Calculated properties

MgAg₂GeS₄ (space group #82)
functional: r2SCAN
lattice constant a: 5.753 Å
cell length c: 10.81 Å

SnGe₃ (space group #122), (110)-oriented surface, 10.4 Å film, hydrogen-capped
functional: r²SCAN+D3(BJ)+SOC
IP: 4.48 eV

SrO3 (space group Aea2), (100) surface, 17.6 Å film
functional: mBEEF
IP: 4.46 eV

W4GeSi7 (space group P4mm), Al substituting for Si (site 4 of 5), 1 in 28
functional: r2SCAN
lattice constant a: 4.561 Å
cell length c: 7.879 Å
⟨dNN⟩ (dopant site, 10-fold coordination): 2.659 Å
change in cell volume per atom: 0.282 %

Rh₃Pd (space group #123), (110)-oriented surface, 7.6 Å film
functional: HSE06
calculated E_gap: 0.00 eV

LaZr2CrN4 (space group P21/m)
functional: r2SCAN
lattice constant a: 3.303 Å
unit-cell parameter b: 11.09 Å
cell length c: 5.874 Å

Sc2Ag3Ga2 (space group C2/m)
functional: r²SCAN+SOC
DOS near EF (about ±0.4 eV): 0.512 states/eV per atom

SrAgGe₃ (space group #107), (100)-oriented surface, 9.1 Å film
functional: r2SCAN
mean distance to the closest neighbouring atom: 2.728 Å
film thickness (nucleus to nucleus): 7.111 Å
minimum interatomic distance: 2.548 Å